Calculated properties

Within PBEsol, a neutral Sb vacancy in Ti4SbN2S (space group P-6m2) (32-atom cell) is found to have a DOS near E<sub>F</sub> (about ±0.4 eV) of 0.550 states/eV per atom. A neutral Ti vacancy (site 2 of 4) in Ti4V2C3N3 (space group P4mm) (48-atom cell) was studied in LDA, where its DOS near E<sub>F</sub> (about ±0.4 eV) equals 0.414 states/eV per atom. Li substituting for Ti in CaTi2O4 (space group Cmcm) (1 in 12) was studied in HSE06, where its DOS near E<sub>F</sub> (about ±0.4 eV) equals 0.094 states/eV per atom. Substitutional Ru on the Co site in Al<sub>5</sub>Co<sub>2</sub>Ti (space group I4/mmm) (1/8 substitution) was studied in r2SCAN, where its DOS near E<sub>F</sub> (about ±0.4 eV) equals 0.454 states/eV per atom. Pd2AgSn (space group P4/mmm) was studied in HSEsol, where its DOS near E<sub>F</sub> (about ±0.4 eV) equals 0.381 states/eV per atom. Within LDA, substitutional W on the Co site in B2 CoSi (x_W = 12.5%) is found to have a DOS near E<sub>F</sub> (about ±0.4 eV) of 0.689 states/eV per atom, a cell spin magnetic moment of 0.001 Bohr magnetons and a largest local magnetic moment (spin contribution) of 0.000 Bohr magnetons. Neutral H in an interstitial position in CaN<sub>6</sub>Sc<sub>2</sub>Zr<sub>3</sub> (space group P-1) (36-site supercell) was studied in r2SCAN+D3(BJ)-ATM, where its DOS near E<sub>F</sub> (about ±0.4 eV) equals 0.175 states/eV per atom. Within LAK, the neutral Si vacancy (site 2 of 6) in CSi<sub>6</sub>Sn (space group P3m1) (32-site supercell) is found to have a DOS near E<sub>F</sub> (about ±0.4 eV) of 0.179 states/eV per atom. Within HSEsol, WFeIr6 (space group P4/mmm) is found to have a DOS near E<sub>F</sub> (about ±0.4 eV) of 0.421 states/eV per atom and a largest local magnetic moment (spin contribution) of 3.716 Bohr magnetons. Within PBEsol, GeLaNPd (space group P4/nmm) is found to have a DOS near E<sub>F</sub> (about ±0.4 eV) of 0.373 states/eV per atom. CaAgCu4 (space group F-43m) was studied in N12, where its DOS near E<sub>F</sub> (about ±0.4 eV) equals 0.399 states/eV per atom. AlPt<sub>2</sub>Sc<sub>3</sub> (space group C2/m) was studied in r2SCAN+SOC, where its DOS near E<sub>F</sub> (about ±0.4 eV) equals 0.568 states/eV per atom.